DFT results

At the PBE0-D3(BJ)//ωB97X-D3(BJ) level, the reactant complex of the gas-phase ligand exchange Rh(acac)(cod) + Zn(C2H5)2 → Rh(C2H5)(cod) + Zn(C2H5)(acac) (singlet; acac: acetylacetonate, cod: 1,5-cyclooctadiene) (remark: not checked against measurements) shows an enthalpy at 298 K relative to the separated reactants of -37.0 kJ/mol. At the PBE0-D3(BJ)//ωB97X-D3(BJ) level, the reactant complex of the gas-phase oxidative addition NiCl2 + HCl → NiHCl3 (triplet) (remark: not checked against measurements) shows an enthalpy at 298 K relative to the separated reactants of -37.5 kJ/mol. According to PW6B95-D3(BJ)//ωB97X-D3(BJ), the reactant complex of the gas-phase abstraction TiBr4 + CH3 → TiBr3 + CH3Br (doublet) (remark: not checked against measurements) has an enthalpy at 298 K relative to the separated reactants of -7.6 kJ/mol. According to r²SCAN-D4//ωB97X-D3(BJ), the product complex of the gas-phase ligand exchange Pt(MeCp)(CH3)3 + AlCl3 → Pt(MeCp)(CH3)2Cl + Al(CH3)Cl2 (singlet) (remark: not checked against measurements) has an enthalpy at 298 K relative to the separated reactants of -58.6 kJ/mol. At the PBE0-D3(BJ)//ωB97X-D3(BJ) level, the product complex of the gas-phase abstraction RhF6 + SiH3 → RhF5 + SiH3F (triplet) (remark: not checked against measurements) shows an enthalpy at 298 K relative to the separated reactants of -499.9 kJ/mol. At the ωB97M-V//ωB97X-D3(BJ) level, the product complex (PC) for the ligand exchange WF6(g) + AlCl3(g) → WClF5(g) + AlCl2F(g) (singlet) (remark: not checked against measurements) shows an enthalpy at 298 K relative to the separated reactants of -44.1 kJ/mol. According to r²SCAN-D4//ωB97X-D3(BJ), the gas-phase complex of Mo(CO)5 with SiH3OH prior to their reaction to form MoH(OSiH3)(CO)5 (singlet; second reactant: a molecular model of a lone silanol, in its smallest model; surface modeled: silica) (remark: not checked against measurements) has an enthalpy at 298 K relative to the separated reactants of -78.7 kJ/mol. According to PW6B95-D3(BJ)//ωB97X-D3(BJ), the product complex of the gas-phase ligand exchange Ni(CH2CHCH2)Cp + SiH2Cl2 → NiHCp + SiHCl2CH2CHCH2 (singlet) (remark: not checked against measurements) has an enthalpy at 298 K relative to the separated reactants of -28.4 kJ/mol. At the PW6B95-D3(BJ)//ωB97X-D3(BJ) level, the pre-reactive complex for the oxidative addition reaction MoCl4 + N2H4 → Mo(NH2)2Cl4 in the gas phase (triplet) (remark: not checked against measurements) shows an enthalpy at 298 K relative to the separated reactants of -110.6 kJ/mol. According to PBE0-D3(BJ)//ωB97X-D3(BJ), the reactant complex of the gas-phase ligand exchange Ni(CH2CHCH2)Cp + AlH(CH3)2 → NiHCp + Al(CH2CHCH2)(CH3)2 (singlet) (remark: not checked against measurements) has an enthalpy at 298 K relative to the separated reactants of -86.2 kJ/mol. According to PBE0-D3(BJ)//ωB97X-D3(BJ), the product complex of the gas-phase reaction Si(CH3)3(N(CH3)2) + HOSiH2OSiH2OH → Si(CH3)3(OSiH2OSiH2OH) + HN(CH3)2 (singlet; path: proton relay through the neighboring OH; second reactant: a molecular model of a pair of neighbouring silanols; surface modeled: silica) (remark: not checked against measurements) has an enthalpy at 298 K relative to the separated reactants of -126.8 kJ/mol. According to ωB97M-V//ωB97X-D3(BJ), the reactant complex of the gas-phase protolysis MoCl4 + N2H4 → Mo(NH2NH)Cl3 + HCl (triplet) (remark: not checked against measurements) has an enthalpy at 298 K relative to the separated reactants of -118.3 kJ/mol. According to ωB97M-V//ωB97X-D3(BJ), the initial complex of InCl3 with Zn(C2H5)2 on the gas-phase ligand-exchange pathway to In(C2H5)Cl2 + Zn(C2H5)Cl (singlet) (remark: not checked against measurements) has an enthalpy at 298 K relative to the separated reactants of -38.8 kJ/mol. According to PBE0-D3(BJ)//ωB97X-D3(BJ), the product complex (PC) for the ligand exchange Al(CH3)3(g) + BH3(g) → AlH(CH3)2(g) + BH2CH3(g) (singlet) (remark: not checked against measurements) has an enthalpy at 298 K relative to the separated reactants of -174.1 kJ/mol. At the ωB97M-V//ωB97X-D3(BJ) (ωB97X-V for some structures) level, an intermediate in the gas-phase ligand-exchange reaction MoOCl4 + AlH3 → MoH(O)Cl3 + AlH2Cl (singlet, with both the old and the new bonds) (remark: not checked against measurements) shows an enthalpy at 298 K relative to the separated reactants of -93.1 kJ/mol. According to PBE0-D3(BJ)//ωB97X-D3(BJ), the reactant complex of the gas-phase reaction Al(CH3CH(CH3)O)(CH3)2 + SiCl(OSiH3)3 → Al(CH3)2Cl + Si(OSiH3)3(OCH(CH3)2) (singlet; second reactant: a molecular model of a chloride; surface modeled: silica) (remark: not checked against measurements) has an enthalpy at 298 K relative to the separated reactants of -105.0 kJ/mol. At the PBE0-D3(BJ)//ωB97X-D3(BJ) level, the pre-reactive complex for the oxidative addition reaction RhCl(PF3)2 + CH3CH2I → Rh(C2H5)ClI(PF3)2 in the gas phase (singlet) (remark: not checked against measurements) shows an enthalpy at 298 K relative to the separated reactants of -106.0 kJ/mol. At the PW6B95-D3(BJ)//ωB97X-D3(BJ) level, the exit-channel complex of the gas-phase InF3 + H → InF2 + HF abstraction (doublet) (remark: not checked against measurements) shows an enthalpy at 298 K relative to the separated reactants of -192.5 kJ/mol. According to PBE0-D3(BJ)//ωB97X-D3(BJ), the reactant complex of the gas-phase reaction Mo(CO)5 + cyclo[NHSiH2NHSiH2] → MoH(cyclo[NSiH2NHSiH2])(CO)5 (singlet; second reactant: a molecular model of a silazane ring of two Si; surface modeled: silicon nitride) (remark: not checked against measurements; a structure keeps a stray imaginary mode) has an enthalpy at 298 K relative to the separated reactants of -109.7 kJ/mol. At the PW6B95-D3(BJ)//ωB97X-D3(BJ) level, an intermediate of the gas-phase ligand exchange Ir(C2H4)2Cp + AlH3 → IrH(C2H4)2 + AlH2Cp (singlet, with both the old and the new bonds) (remark: not checked against measurements) shows an enthalpy at 298 K relative to the separated reactants of -65.0 kJ/mol. At the ωB97M-V//ωB97X-D3(BJ) level, the reactant complex of the gas-phase reaction HfCpCl3 + Si(OH)(OSiH3)3 → HfCp(OH)Cl2 + SiCl(OSiH3)3 (singlet; second reactant: a molecular model of a lone silanol; surface modeled: silica) (remark: not checked against measurements) shows an enthalpy at 298 K relative to the separated reactants of -65.9 kJ/mol. According to PBE0-D3(BJ)//ωB97X-D3(BJ), an intermediate in the gas-phase ligand-exchange reaction Rh(CH2CHCH2)3 + AlCl3 → Rh(CH2CHCH2)2Cl + Al(CH2CHCH2)Cl2 (singlet, with both the old and the new bonds) (remark: not checked against measurements) has an enthalpy at 298 K relative to the separated reactants of -101.4 kJ/mol. According to PW6B95-D3(BJ)//ωB97X-D3(BJ), the product complex of the gas-phase abstraction TiF4 + SiH3 → TiF3 + SiH3F (doublet) (remark: not checked against measurements) has an enthalpy at 298 K relative to the separated reactants of -125.0 kJ/mol. At the PW6B95-D3(BJ)//ωB97X-D3(BJ) level, the product complex of the gas-phase ligand exchange CuCl + Al(N(CH3)2)3 → Cu(N(CH3)2) + Al(N(CH3)2)2Cl (singlet) (remark: not checked against measurements) shows an enthalpy at 298 K relative to the separated reactants of -183.4 kJ/mol. At the PW6B95-D3(BJ)//ωB97X-D3(BJ) level, the product complex of the gas-phase ligand exchange TaF5 + AlH(CH3)2 → TaHF4 + Al(CH3)2F (singlet) (remark: not checked against measurements) shows an enthalpy at 298 K relative to the separated reactants of -153.9 kJ/mol. According to r²SCAN-D4//ωB97X-D3(BJ), the product complex of the gas-phase ligand exchange GeCl4 + Al(N(CH3)2)3 → GeCl3N(CH3)2 + Al(N(CH3)2)2Cl (singlet) (remark: not checked against measurements) has an enthalpy at 298 K relative to the separated reactants of -164.7 kJ/mol. According to r²SCAN-D4//ωB97X-D3(BJ), the reactant complex of the gas-phase insertion Si(CH3)3(N(CH3)2) + SiF2 → CH3N(CH3)Si(CH3)2SiF2CH3 (singlet) (remark: not checked against measurements) has an enthalpy at 298 K relative to the separated reactants of -88.7 kJ/mol. According to r²SCAN-D4//ωB97X-D3(BJ), the exit-channel complex of the gas-phase RuOF4 + H → RuOF3 + HF abstraction (doublet) (remark: not checked against measurements) has an enthalpy at 298 K relative to the separated reactants of -273.9 kJ/mol. At the r²SCAN-D4//ωB97X-D3(BJ) level, an intermediate in the gas-phase ligand-exchange reaction ZnCl2 + AlI3 → ZnClI + AlClI2 (singlet, with both the old and the new bonds) (remark: not checked against measurements) shows an enthalpy at 298 K relative to the separated reactants of -123.9 kJ/mol. According to r²SCAN-D4//ωB97X-D3(BJ), the reactant complex of the gas-phase reaction HfCpCl3 + SiF(OSiH3)3 → HfCl3F + Si(OSiH3)3(cyclo[CHCHCHCHCH]) (singlet; second reactant: a molecular model of a fluoride; surface modeled: silica) (remark: not checked against measurements) has an enthalpy at 298 K relative to the separated reactants of -27.0 kJ/mol. At the ωB97M-V//ωB97X-D3(BJ) level, the product complex (PC) for the ligand exchange Ga(CH3)3(g) + BH3(g) → GaH(CH3)2(g) + BH2CH3(g) (singlet) (remark: not checked against measurements) shows an enthalpy at 298 K relative to the separated reactants of -139.0 kJ/mol. According to PW6B95-D3(BJ)//ωB97X-D3(BJ), the HfCl4···Si(NH2)(OSiH3)3 reactant complex on the gas-phase pathway to Hf(NH2)Cl3 + SiCl(OSiH3)3 (singlet; second reactant: a molecular model of an amino group on oxide; surface modeled: silicon oxynitride) (remark: not checked against measurements) has an enthalpy at 298 K relative to the separated reactants of -129.2 kJ/mol.